Task: estimate the DFT-PBEsol result for ScAlTa2O8 (Imm2).
Answer: me* 0.87 m₀

Task: estimate the TASK result for triclinic MgInGaTe2S2 (#1) (remark: doubtful).
Answer: me* 0.36 m₀

Task: estimate the TASK result for CsKBi2O4 (C2).
Answer: me* 0.99 m₀

Q: What does DFT-r2SCAN give for monoclinic AlGa2PO7 (#8)?
A: The me* is 0.40 m₀.

Q: What does vdW-DF2 give for tetragonal Mg2SeTe (#123)?
A: The me* is 0.23 m₀.

Q: What does DFT-PBEsol give for triclinic ZnHg3W2O8 (#1)?
A: The me* is 1.12 m₀.

Task: estimate the DFT-PBEsol result for VBiO5 (C2/c) (remark: doubtful: two programs disagree under PBEsol).
Answer: me* 1.38 m₀

Task: estimate the DFT-PBEsol result for monoclinic K2CaSn2S4 (#12).
Answer: me* 0.43 m₀

Q: What does rev-vdW-DF2 give for BaAu2SiSe2Te2 (C2) (remark: doubtful)?
A: The me* is 0.46 m₀.

Task: estimate the DFT-r2SCAN result for LiAgS (Cmme).
Answer: me* 0.47 m₀

Q: What does DFT-HSE06 give for Ga4PAs2Sb (Amm2)?
A: The me* is 0.07 m₀.

Q: What does DFT-PBEsol give for SrPbF6 (R-3)?
A: The me* is 0.99 m₀.